1. O vacancy next to 2 substitutional N on 2 neighboring O sites, near the interface of amorphous Al$_{2}$O$_{3}$ on amorphous InGa$_{3}$Zn$_{2}$O$_{8}$, within non-crystalline Al$_{2}$O$_{3}$, 0.7 Å from interface no. 1: HSE06 (remark: one site in one model; this method missed its lab check) (+3/+2) charge transition level above the VBM of amorphous InGa$_{3}$Zn$_{2}$O$_{8}$ 1.74 eV
2. oxygen vacancy near the a-HfO$_{2}$/a-InGa$_{3}$Zn$_{2}$O$_{8}$ interface, mixed Hf/In coordination (2 Hf, 1 In), 0.2 Å inside a-HfO$_{2}$ from interface 1: r²SCAN (remark: one site in one model; one charge is only metastable; includes a wider rearrangement of the stack; a lower structure may be missing; the same calculation in HSE06 missed its lab check) (+2/0) charge transition level above the VBM of amorphous InGa$_{3}$Zn$_{2}$O$_{8}$ 2.97 eV